formula, case, functional, remark, result
non-crystalline In–Ga–Zn oxide with [In]:[Ga]:[Zn] = 1:1:2, "In atom (neighbours O at 2.06, 2.12, 2.14 and 2.37 Å; nearest metal Zn at 2.80 Å; 1.93 Å from the defect) with the most spin in its sphere at an O vacancy with one H 3.1 Å away (charge 0; as H on metal; the missing O was bonded to 2 Ga and 1 Zn; the metals nearest to the vacant site are In at 1.9 Å, Zn at 2.2 Å, Ga at 2.7 Å, In at 3.0 Å and Ga at 3.1 Å)", DFT (r2SCAN), a learned potential made the glass; it may ionize in a larger cell; this form is never the stable one in HSE06, Ns↑ − Ns↓ in the atom's PAW sphere 0.126 electrons; l = 1 projected spin population in the atom's PAW augmentation sphere 0.073 electrons; d component of the site-projected spin magnetisation (PAW sphere) 0.007 electrons
a-GaZnO (Ga:Zn = 1:2), "O atom (neighbours Zn at 1.93 Å (which has 4 O), Zn at 1.98 Å (4 O), Zn at 2.00 Å (4 O), Zn at 2.02 Å (4 O); 3.18 Å from the defect) at an O vacancy (charge +1; the missing O was bonded to 1 Ga and 2 Zn; nearest metals Ga at 1.6 Å, Zn at 1.9 Å, Zn at 2.1 Å, Ga at 2.9 Å and Zn at 3.4 Å)", HSE06 on r²SCAN geometries, a learned potential made the glass; this form is never the stable one in HSE06, Ns↑ − Ns↓ in the atom's PAW sphere 0.003 electrons; l = 1 projected spin population in the atom's PAW augmentation sphere 0.042 electrons
InGaZnO4 in a low-density amorphous state at 4.75 g/cm³, "In atom (neighbours O at 2.06, 2.07, 2.13, 2.25, 2.28 and 2.31 Å; nearest metal Ga at 3.01 Å; 6.8 Å from the defect) at an O vacancy holding one H (charge 0; as H on metal; the missing O was bonded to 3 In; nearest metals In at 2.2 Å, In at 2.3 Å, In at 2.4 Å, Zn at 3.2 Å and In at 3.7 Å)", DFT (r2SCAN), a learned potential made the glass; it may ionize in a larger cell; this form is never the stable one in HSE06, Ns↑ − Ns↓ in the atom's PAW sphere 0.004 electrons; l = 1 projected spin population in the atom's PAW augmentation sphere 0.001 electrons; d component of the site-projected spin magnetisation (PAW sphere) 0.000 electrons
amorphous In-Ga-Zn oxide (In:Ga:Zn = 5:1:6), "In atom (neighbours O at 2.08, 2.10, 2.18 and 2.35 Å; H at 1.78 Å; nearest metal Zn at 3.07 Å; 1.78 Å from the defect) at an O vacancy with one H 2.7 Å away (charge 0; as H on metal; the missing O was bonded to 2 In and 2 Zn; the metals nearest to the vacant site are In at 2.0 Å, Zn at 2.0 Å, In at 2.2 Å, Zn at 2.7 Å and Ga at 3.6 Å)", DFT (r2SCAN), a learned potential made the glass; this form is never the stable one in HSE06, Ns↑ − Ns↓ in the atom's PAW sphere -0.004 electrons; l = 1 projected spin population in the atom's PAW augmentation sphere 0.005 electrons; d component of the site-projected spin magnetisation (PAW sphere) 0.008 electrons
non-crystalline In–Ga–Zn oxide with [In]:[Ga]:[Zn] = 1:2:1, "Ga atom (neighbours O at 1.84, 1.85 and 1.87 Å; nearest metal Zn at 2.69 Å; 1.87 Å from the defect) with the most spin in its sphere at an O vacancy holding one H (charge 0; as H on metal; the missing O was bonded to 2 Ga and 1 Zn; nearest metals Zn at 1.7 Å, Ga at 1.9 Å, Ga at 1.9 Å, Ga at 3.1 Å and Zn at 3.3 Å)", HSE06 on r²SCAN geometries, a learned potential made the glass; it may ionize in a larger cell; this form is never the stable one in HSE06, Ns↑ − Ns↓ in the atom's PAW sphere 0.114 electrons; l = 1 projected spin population in the atom's PAW augmentation sphere 0.096 electrons; d component of the site-projected spin magnetisation (PAW sphere) 0.010 electrons